* La2PdGe2 [C2/m], (010) surface, 6.6 Å film: PET-OMAD-S (machine-learned potential) surface energy per unit area 1.12 J/m^2
* SnSi3C2Ge2(110) surface [Fmm2, no. 42], 9.8 Å thick film: HSE (remark: doubtful: it includes the strain energy of another functional's geometry) surface energy per unit area 0.80 J/m^2
* RbLiCd3O4(010) surface [Cm, no. 8], 3.7 Å thick film: GAM (remark: doubtful: it includes the strain energy of another functional's geometry) surface energy per unit area 0.41 J/m^2
* BaLa2O2(101) surface [I4/mmm, no. 139], 12.2 Å thick film: GGA-PBEsol surface energy per unit area 0.56 J/m^2
* NiTi(010) surface [Pnma, no. 62], 8.1 Å thick film: r²SCAN surface energy per unit area 2.40 J/m^2
* MnPtGe [P-6m2], (11-20) surface, 4.2 Å film: GGA-PBEsol surface energy per unit area 1.45 J/m^2
* Ir4Ni5(110) surface [I4/mmm, no. 139], 5.5 Å thick film: vdW-DF2 (remark: doubtful: it includes the strain energy of another functional's geometry) surface energy per unit area 2.12 J/m^2
* InSnSb [P3m1], (11-20) surface, 8.6 Å film: GGA-PBEsol surface energy per unit area 0.48 J/m^2
* NbNiSn(110) surface [F-43m, no. 216], 6.3 Å thick film: r²SCAN surface energy per unit area 1.56 J/m^2
* Ca2Pt2Cd [Immm], (010) surface, 11.6 Å film: PET-OMat-S (machine-learned potential) surface energy per unit area 0.94 J/m^2
* Ti2Pt3Cu3(10-10) surface [R32, no. 155], 8.1 Å thick film: r²SCAN surface energy per unit area 1.98 J/m^2
* Nb3SiN(110) surface [Cmcm, no. 63], 12.5 Å thick film: HSE (remark: doubtful: it includes the strain energy of another functional's geometry) surface energy per unit area 2.55 J/m^2
* Ti3Mo3Ge2Si(10-10) surface [P-62m, no. 189], 18.1 Å thick film: HSE (remark: doubtful: it includes the strain energy of another functional's geometry) surface energy per unit area 2.24 J/m^2
* Ti2FeIr(110) surface [Fm-3m, no. 225], 8.5 Å thick film: GGA-PBEsol surface energy per unit area 2.32 J/m^2
* Pd3Au4(010) surface [Immm, no. 71], 9.8 Å thick film: MS0 (remark: doubtful: it includes the strain energy of another functional's geometry) surface energy per unit area 1.53 J/m^2
* Sc2SbTe(11-20) surface [P6_3/mmc, no. 194], 8.2 Å thick film: HSE12s (remark: doubtful: it includes the strain energy of another functional's geometry) surface energy per unit area 0.91 J/m^2
* TaRh(100) surface [Pmma, no. 51], 6.8 Å thick film: WC (remark: doubtful: it includes the strain energy of another functional's geometry) surface energy per unit area 2.62 J/m^2
* CaO4(110) surface [P2/m, no. 10], 9.1 Å thick film: GGA-PBEsol surface energy per unit area 0.35 J/m^2
* RhNiP [P4/nmm], (100) surface, 8.7 Å film: r²SCAN surface energy per unit area 1.89 J/m^2
* Sc4ZrNi5(110) surface [P4/mmm, no. 123], 6.6 Å thick film: PET-OMat-S (machine-learned potential) surface energy per unit area 1.27 J/m^2
* BaLa2Pt(11-20) surface [R-3m, no. 166], 10.6 Å thick film: HSE (remark: doubtful: it includes the strain energy of another functional's geometry) surface energy per unit area 0.65 J/m^2
* MnHgSe2(11-20) surface [R-3m, no. 166], 6.7 Å thick film: HSE (remark: doubtful: it includes the strain energy of another functional's geometry) surface energy per unit area 0.33 J/m^2
* Hf3TaNb2C6(010) surface [C2/m, no. 12], 14.4 Å thick film: r²SCAN surface energy per unit area 3.49 J/m^2
* RuCuAl4(101) surface [P4/mmm, no. 123], 13.4 Å thick film: r²SCAN (remark: doubtful: it includes the strain energy of another functional's geometry) surface energy per unit area 1.32 J/m^2